{"formula": "CoPdGe2Si2", "sg": "R-3m", "xc": "DFT (LDA)", "remark": "doubtful: it includes the strain energy of another functional's geometry", "formation energy [eV/atom]": -0.31}
{"formula": "Ge3Si4C3", "sg": "Cm", "xc": "AM05", "density of states within about 0.2 eV of the Fermi level [states/eV per atom]": 0.098}
{"formula": "K2BaSiSe4", "sg": "I-42m", "xc": "DFT-HSE06", "density [g/cm³]": 3.414, "mean distance to the nearest neighbour [Å]": 2.631, "lattice constant a [Å]": 8.300, "lattice constant c [Å]": 7.901, "mean distance from the K site to its 4 nearest neighbours [Å]": 3.192}
{"formula": "MnFe2", "sg": "Cmcm", "xc": "MACE-MPA-0 (machine-learned potential)", "volume [Å³/atom]": 10.3}